DFT results

Crystal  Space group  System  Theory  Result
tetragonal BaC3La2Si6W6  P4/mmm  -  r²SCAN, for its lowest face  surface energy 0.99 J/m²; work function 1.52 eV
CoMnO2  R-3m  -  DFT (r2SCAN)  volume 10 Å³/atom
triclinic Cu3Gd11O24SrTh  P1  -  hybrid DFT (HSE06)  computed band gap 2.4 eV
rhombohedral Lu2Ru4WZr  R-3m  -  the RPA on the rivals' mixture (on r²SCAN's orbitals)  energy above the rivals' mixture by the RPA 47 meV per atom
(0 1 1) triclinic LiO31ScZr15 surface  P1  -  DFT (r2SCAN)  surface energy 1.1 J/m2
α-SiZr  -  -  DFT-PBEsol  shear modulus 100 GPa; Young's modulus 246 GPa
TlGa26SbAs26  F-43m  -  DFT-PBEsol  bulk modulus 67 GPa
Sr2ScHf2ON4  R3m  (10-14) surface  DFT (r2SCAN)  surface energy 1.3 J/m2